Calculated properties

When a substitutional Zr impurity at the La site (9-fold site) in ordered La4As2.5P0.5 in I-4, tetragonal (site fraction 1/16) is calculated with DFT-PBEsol, the density of states within about 0.4 eV of the Fermi level is 0.800 states/eV per atom.

When Pb substituting for Ge (site 2 of 2) in La5Ge2Sb in Fmmm (1 in 8) is calculated with DFT-PBEsol, the density of states within about 0.4 eV of the Fermi level is 1.136 states/eV per atom.

When a substitutional Ni impurity at the Ir site (next to 10 Ir and 2 Ti) in TiIr7 in Fm-3m, cubic (site fraction 1/28) is calculated with DFT-PBEsol, the density of states within about 0.4 eV of the Fermi level is 0.757 states/eV per atom.

We ran DFT-HSE06 on Hf6CN5 in R-3, rhombohedral and found that its density of states within about 0.4 eV of the Fermi level is 0.171 states/eV per atom.

When a neutral missing Sc atom in Mg2ScZn in F-43m, cubic (32-atom simulation cell) is calculated with DFT-HSE06, the density of states within about 0.4 eV of the Fermi level is 0.371 states/eV per atom.

When neutral antisite Ni on the Zn sublattice in HfNi2ZnAl4 in I4/mmm, tetragonal (32-atom simulation cell) is calculated with DFT-HSE06, the density of states within about 0.4 eV of the Fermi level is 0.306 states/eV per atom.

We ran r²SCAN+SOC on InAu7Ge2 in I4/mmm, tetragonal and found that its density of states within about 0.4 eV of the Fermi level is 0.351 states/eV per atom.

We ran DFT-PBEsol on a neutral Sc-on-Pt antisite in Sc4Pt2AgZn in R-3m (32-atom cell) and found that its density of states within about 0.4 eV of the Fermi level is 0.839 states/eV per atom.

When Nb3W13 in Amm2, orthorhombic is calculated with SG4, the density of states within about 0.4 eV of the Fermi level is 0.424 states/eV per atom.

When neutral N in an interstitial position in Ba8Sb5Te in I-4, tetragonal (28-atom simulation cell) is calculated with DFT-HSE06, the density of states within about 0.4 eV of the Fermi level is 0.553 states/eV per atom.

When a substitutional Ga impurity at the Ta site in α-Ta2C (site fraction 1/18) is calculated with r²SCAN+rVV10, the density of states within about 0.4 eV of the Fermi level is 0.259 states/eV per atom.

When a substitutional Br impurity at the S site (site 4 of 7) in Hf3TaS7Se in P3m1, trigonal (site fraction 1/28) is calculated with DFT (LDA) (remark: doubtful: the average over energy may be far from the value at the Fermi level itself, and can even change the other way), the density of states within about 0.4 eV of the Fermi level is 0.187 states/eV per atom.

We ran MN12-SX on a neutral Ca vacancy in CaYPd4Ga2 in P-6m2 (32-atom cell) and found that its density of states within about 0.4 eV of the Fermi level is 0.378 states/eV per atom.

We ran DFT-HSE06 on Hf substituting for Zr (13-fold site) in Zr5Ru in C2/m (1 in 30) and found that its density of states within about 0.4 eV of the Fermi level is 0.837 states/eV per atom.

We ran DFT-HSE06 on Cu substituting for W in D019 WIr3 in P63/mmc (1 in 6) and found that its density of states within about 0.4 eV of the Fermi level is 0.346 states/eV per atom.

When a neutral N vacancy in TaMo2CN2 in P-6m2 (24-atom cell) is calculated with DFT-r2SCAN, the density of states within about 0.4 eV of the Fermi level is 0.346 states/eV per atom.

We ran r²SCAN+rVV10 on Ca2Pd3Si in R-3m and found that its density of states within about 0.4 eV of the Fermi level is 0.342 states/eV per atom.

When Se substituting for Bi in Sr2Ti2Bi2OF2 in Fmmm (1 in 8) is calculated with DFT-r2SCAN (remark: doubtful: the cell's symmetry or starting geometry may have kept it from a lower structure), the density of states within about 0.4 eV of the Fermi level is 0.328 states/eV per atom.

We ran rVV10 on a substitutional Sb impurity at the Mo site (next to 3 S and 3 Se) in Mo2V2S5Se3 in P1, triclinic (site fraction 1/4) and found that its density of states within about 0.4 eV of the Fermi level is 0.589 states/eV per atom.

We ran DFT-HSE06 on NbRu4CuAl4 in Amm2, orthorhombic and found that its density of states within about 0.4 eV of the Fermi level is 0.213 states/eV per atom.

We ran DFT-HSE06 on B20 NiSi in P213 and found that its density of states within about 0.4 eV of the Fermi level is 0.247 states/eV per atom.

When neutral antisite Al on the Cu sublattice in CoCu2Al4 in R-3m, rhombohedral (28-atom simulation cell) is calculated with r²SCAN+rVV10, the density of states within about 0.4 eV of the Fermi level is 0.388 states/eV per atom, the spin polarisation near the Fermi level is -24.00 %, the net spin moment of the cell is 3.58 μB and the largest spin moment on one atom is 1.046 μB.

We ran HISS on TaWN2 in P3m1, trigonal and found that its density of states within about 0.4 eV of the Fermi level is 0.414 states/eV per atom.

When a substitutional vanadium impurity at the Al site (site 1 of 3) in WAl5 in P6_322, hexagonal (site fraction 1/40) is calculated with r²SCAN+SOC, the density of states within about 0.4 eV of the Fermi level is 0.245 states/eV per atom.

When Ta8Co in I4/mmm, tetragonal is calculated with DFT-HSE06, the density of states within about 0.4 eV of the Fermi level is 0.754 states/eV per atom.

When a substitutional Sc impurity at the Hf site in Hf2TaRu in P4/mmm, tetragonal (site fraction 1/16) is calculated with DFT-HSE06, the density of states within about 0.4 eV of the Fermi level is 0.623 states/eV per atom.

We ran rMGGAC on Pd5Sn in R32 and found that its density of states within about 0.4 eV of the Fermi level is 0.644 states/eV per atom.

We ran HSE03 on NbWMo14 in P4/mmm, tetragonal and found that its density of states within about 0.4 eV of the Fermi level is 0.457 states/eV per atom.

When a substitutional Zn impurity at the Co site in Heusler VCo2Ga (site fraction 1/16) is calculated with DFT-PBEsol, the density of states within about 0.4 eV of the Fermi level is 0.736 states/eV per atom, the spin polarisation near the Fermi level is 34.12 %, the net spin moment of the cell is 14.97 μB and the largest spin moment on one atom is 1.006 μB.

We ran vdW-DF-cx on Zr substituting for Ti in L12 TiPt3 in Pm-3m (25% Zr) and found that its density of states within about 0.4 eV of the Fermi level is 0.594 states/eV per atom.

When Zr3FeAl3Si2 in P31m, trigonal is calculated with DFT-PBEsol, the density of states within about 0.4 eV of the Fermi level is 0.653 states/eV per atom.

We ran DFT (LDA) on MnCoNi2 in P4/mmm, tetragonal and found that its density of states within about 0.4 eV of the Fermi level is 1.454 states/eV per atom, its spin polarisation near the Fermi level is 18.44 % and its largest spin moment on one atom is 2.395 μB.